Simulation summary

With r2SCAN+U, we obtain for FeTi2O5 (Cmcm) a reaction energy for O2 evolution of 6.09 eV per molecule and a mass loss as O2 in the first decomposition step of 6.9 %.

Calculations on Cu3Mo2O9 (No. 2) with r²SCAN (remark: the crystal is unstable) yield a reaction energy for O2 evolution of 3.02 eV per molecule.

With r2SCAN+U, we obtain for TiNb3O6 (No. 148) a reaction energy for O2 evolution of 9.01 eV per molecule and a mass loss as O2 in the first decomposition step of 5.7 %.

With r2SCAN+U, we obtain for Gd2Mo3O12 (C2/c) (species: O2) a reaction energy for O2 evolution of 3.88 eV per molecule and a mass loss as O2 in the first decomposition step of 4.0 %.

Calculations on Gd2MgIrO6 (No. 14) with r²SCAN (remark: the crystal is unstable) yield a reaction energy for O2 evolution of 2.92 eV per molecule.

With r2SCAN+U, we obtain for Pb5Ti5O14 (No. 1) (remark: the crystal is unstable) a reaction energy for O2 evolution of 3.41 eV per molecule.

With r²SCAN, we obtain for LiHgAsO4 (No. 63) (remark: the crystal is unstable) a reaction energy for O2 evolution of 0.11 eV per molecule.

With r2SCAN+U, we obtain for Li5Ni3Sn2O10 (No. 1) (remark: the crystal is unstable) a reaction energy for O2 evolution of 0.73 eV per molecule.